{"compound": "orthorhombic Al3InP2As2", "space_group": "Cmm2, #35", "method": "GGA-PBEsol", "E_form [eV/atom]": -0.42}